formula; space group; system; functional; remark; result
NiSi(010) slab with one In atom substituted at the Si site 5.0 Å below its Ni/Si-terminated surface; -; axes b < a < c; rev-vdW-DF2; this method missed its lab check on pure metals; substitution energy E_sub with InH₃ gas minus 3/2 H₂ as the In reservoir and solid Si as the Si reservoir -0.70 eV
gas-phase ligand exchange W((CH3)3CN)2(N(CH3)2)2 + SiH2Cl2 → W((CH3)3CN)2(N(CH3)2)Cl + SiH2ClN(CH3)2; -; -; ωB97X-D3(BJ); -; "entropy of reaction at 298 K and 1 bar 8.0 J/(mol K); zero-point energy difference (products minus reactants) 3.8 kJ/mol"
MoN; Pnma, no. 62; palladium-for-nitrogen substitution (Pd_N); RPBE on r2SCAN geometries; "not checked against measurements; the perfect host can distort, which makes this less sure"; Pd impurity formation energy, referenced to bulk Pd and N₂ 5.11 eV
F on O's site in amorphous In-Ga-Zn oxide (In:Ga:Zn = 5:1:3); -; at an O site originally bonded to Zn at 1.99 Å, In at 2.08 Å, Zn at 2.12 Å, In at 2.19 Å, Fermi level at the conduction band minimum, against ½F2 and ½O2; HSE06 (relaxed in HSE06); "a learned potential made the glass; not checked against measurements; one site in one model; may include the glass's own relaxation"; formation energy at charge +1 -1.17 eV
fluorinated anatase TiO2(101), with 10.3 F per nm²; -; reaction TiI* + F* + SiI4(g) → TiI2* + SiFI3(g) at a top Ti atom (originally bonded to 4 O and 2 F), 1.16 nm² cell; r2SCAN+rVV10; "not checked against measurements; a state may be metastable"; energy of reaction for ligand uptake 0.11 eV
amorphous Ga-Zn oxide (Ga:Zn = 1:5); -; O atom (bonded to 1 Ga and 2 Zn at 1.83 to 1.98 Å) (the lower in coupling of 2 such), defect-free, quenched sample 5; r2SCAN meta-GGA; "such values missed their lab check; a learned potential made the glass"; "¹⁷O quadrupolar coupling constant C_Q -4.94 MHz; quadrupolar asymmetry 0.77"
β-Si₃N₄(0001) with surface densities of 6.0 nm⁻² for NH₂ and 6.0 nm⁻² for NH; -; "band of the bend of NH bonded to two Si (mixed with the antisymmetric Si-N stretch of NH bonded to two Si; the lower in wavenumber of 2 such; one mode per cell) at the reacting site after the step Ru(dmbd)(CO)3 → Ru(dmbd)(CO)2* + CO (dmbd = 2,3-dimethylbutadiene), 1.5 nm² cell"; DFT (PBEsol); "such values missed their lab check in r2SCAN+rVV10; the product may have lower forms"; harmonic normal-mode frequency 1117 1/cm
polar Pca2₁ phase of ZrO₂ with 6.25 cat.% La and compensating vacancies on 1.56% of O sites; -; (111) film at 0% biaxial strain, one quasi-random Zr30La2O63 cell, uniform polarization reversal with oxygen crossing the cation planes, through Pbcm; HSE06 on r2SCAN+rVV10 geometries; not checked against measurements; ferroelectric switching barrier 152.5 meV per formula unit
ZrN(100)-supported Nb_2 cluster (bare support); -; lowest form found, unreacted with the surface; DFT (PBEsol); the same calculation in r2SCAN+rVV10 missed its lab check; "average adatom–adatom binding energy per atom of the cluster, isolated-adatom reference (positive = attractive) 1.15 eV; detachment energy of one atom to an isolated adatom 2.29 eV; energy per atom relative to the bulk metal 2.00 eV"
Ti_W in a-Ru₄₆W₂₈N₂₆; -; mean over sites; r2SCAN meta-GGA; "not checked against measurements; a learned potential made the glass; only 2 sites gave a value; sites were chosen for an easy hop of the host's atom"; "E_bind to an adjacent W vacancy (> 0 for attraction) -0.16 eV; migration energy for exchange with a neighbouring W vacancy 0.66 eV; activation energy offset from tungsten self-diffusion by vacancy hopping (migration energy difference minus vacancy binding energy) -0.48 eV"
CCCH₂CHC(O)O* + O* → CCCH₂CC(O)O* + OH* step on the (100) surface of Ir; -; -; harmonic transition-state theory on RPBE//rev-vdW-DF2; -; "log10 of the forward rate constant in s⁻¹ at 200 °C, per site at unit coverages 3.0; log10 of the forward rate constant in s⁻¹ at 300 °C, per site at unit coverages 4.8; log10 of the forward rate constant in s⁻¹ at 400 °C, per site at unit coverages 6.1; log10 of the reverse rate coefficient in s⁻¹ per surface site at 300 °C, for unit coverages of the reacting species 0.2"
near-interface O interstitial at Al₂SiO₅ on GaN(0001); -; 3.1 Å into the amorphous Al2SiO5 from interface 2, the N face, (000-1), of GaN against Al2SiO5, bonded to 1 Al + 1 O at charge +1, bonded to 1 Al + 1 Si at charge -2; HSE06 hybrid DFT; "one site in one model; this method missed its lab check"; isotropic HFCC (17O) of the atom with the largest spin population, charge state +1 -65.8 MHz
hydroxylated α-cristobalite SiO₂(101) (single silanols, 4.9 OH/nm²); -; "reaction O-Ti(OtBu)3* + H2O → O-Ti(OH)(OtBu)2* + tBuOH (co-reactant's ligand exchange; following O-H* + Ti(OtBu)4 → O-Ti(OtBu)3* + tBuOH; the grafted Ti is bonded to one O of the surface), 1.63 nm² cell"; transition-state theory on RPBE//r2SCAN+rVV10; "r2SCAN+rVV10 missed its lab check on barriers; a higher saddle may lie on the way"; "log10 of the number of barrier crossings per second per free site from the gas at 1 Torr and 100 °C -7.2; log10 of the number of barrier crossings per second per free site from the gas at 1 Torr and 200 °C -5.4; log10 of the number of barrier crossings per second per free site from the gas at 1 Torr and 300 °C -4.3; log10 of the number of barrier crossings per second per free site from the gas at 1 Torr and 400 °C -3.4; log10 surface reaction rate constant (s⁻¹, from the adsorbed state, 100 °C) 0.0; log10 surface reaction rate constant (s⁻¹, from the adsorbed state, 200 °C) 2.5"
reaction SiH2Cl2* → SiHCl2* + H* on Si-terminated MnP-type RhSi(011) (axes b < a < c) precovered with 4.4 CH2CHCH2 per nm²; -; 1.58 nm² cell; harmonic transition-state theory on RPBE//rev-vdW-DF2; "the layer rearranges into a higher form than its reference, and a lower one may exist; DFT didn't follow the whole path; the reactant is unbound in this method, so this means little"; "decadic logarithm of the forward rate coefficient in s⁻¹ at 200 °C -13.1; decadic logarithm of the forward rate coefficient in s⁻¹ at 300 °C -8.8; decadic logarithm of the forward rate coefficient in s⁻¹ at 400 °C -5.8"
wet-etch reaction in which aqueous F⁻ breaks the Si-Si bond of silicon modeled as a SiF₃-SiH₂SiH₃ cluster; -; 3 further explicit waters, etchant at 1 mol/L, associative path; ωB97M-V/SMD//B3LYP-D4; this method missed its lab check; "largest free energy barrier at 25 °C measured from the reactants or any preceding minimum 68.6 kJ/mol; log10 of the pseudo-first-order Eyring rate constant per bond in s⁻¹ at 25 °C and 1 mol/L etchant 0.8; decimal logarithm of the second-order Eyring rate coefficient per bond in dm³ mol⁻¹ s⁻¹ at 25 °C and infinite dilution 5.7"
bare RuAl(110) surface; -; ordered monolayer of the carboxylic acid C11H5F17O2 (R-COOH → RCOO* + ½ H2, R = 1H,1H,2H,2H-perfluorodecyl), 3.19 molecules per nm², 2 per cell; optB88-vdW on rev-vdW-DF2 geometries; "not checked against measurements; r2SCAN+rVV10's magnetism here may be an artefact; noisy by about 0.05 eV"; work function of the unfunctionalized surface 4.92 eV